We ran HSE06 + spin-orbit coupling on electron carriers in orthorhombic LiH₂AsO₄ (lithium dihydrogen arsenate) in Pna2₁, #33 and found that its Seebeck coefficient at 900 K and a carrier concentration of 1e+18 cm⁻³ is -565 uV/K, its Seebeck coefficient at 900 K and a carrier concentration of 1e+19 cm⁻³ is -368 uV/K and its Seebeck coefficient at 900 K and a carrier concentration of 1e+20 cm⁻³ is -182 uV/K.

When triclinic Ga₂O(PO₄) in P1̄, #2 is calculated with r²SCAN, the lattice vibrational free energy at 50 K is 86 meV atom⁻¹, the lattice vibrational free energy at 100 K is 84 meV atom⁻¹, the lattice vibrational free energy at 200 K is 77 meV atom⁻¹, the lattice vibrational free energy at 298 K is 63 meV atom⁻¹, the lattice vibrational free energy at 600 K is -11 meV atom⁻¹ and the lattice vibrational free energy at 1000 K is -162 meV atom⁻¹.

We ran r²SCAN on monoclinic SrPdF₅ in C2/c, #15 and found that its constant-volume specific heat capacity at 298 K is 0.523 kJ/(kg K).

When tetragonal TiSnO₄ in I4̄m2, #119 (temperature: 600 K) is calculated with r²SCAN, the intragrain lattice thermal conductivity along a for a grain size of 100 nm is 4.6 W/m·K, the lattice thermal conductivity κL of an individual 100 nm crystallite along the b axis is 4.6 W/m·K and the intragranular κ_lat along the c axis (grain size 100 nm) is 2.1 W/m·K.

When valence-band holes in hexagonal TbCuPb in P6₃mc, #186 is calculated with HSE, the maximum PF/τ at 300 K is 0.083 ×10¹⁰ W/(m K² s), the maximum PF/τ at 600 K is 0.29 ×10¹⁰ W/(m K² s) and the maximum PF/τ at 900 K is 0.72 ×10¹⁰ W/(m K² s).

When monoclinic BaSnO₂ in P2₁/c, #14 is calculated with r2SCAN + spin-orbit coupling, the intrinsic thermopower at 900 K is -183 uV/K.

We ran r2SCAN and r2SCAN+rVV10 on rhombohedral BiSb₃Te₆ in R3̄m, #166 and found that its electronic part of the relative permittivity (εel) is 33.2, its vibrational part of the static dielectric constant is 96.5, its refractive index (RI) is 5.77, its linear birefringence is 1.412, its R (below Eg) is 0.496 and its electronic polarizability is 73.0 Å³ per formula unit.

We ran r²SCAN on orthorhombic BaZnOSe in Cmcm, #63 (temperature: 300 K) and found that its upper cut-off frequency enclosing 50% of the integrated spectral thermal conductivity κ(ω) for 100 nm grains is 60 cm⁻¹ and its upper cut-off frequency enclosing 90% of the integrated spectral thermal conductivity κ(ω) for 100 nm grains is 213 cm⁻¹.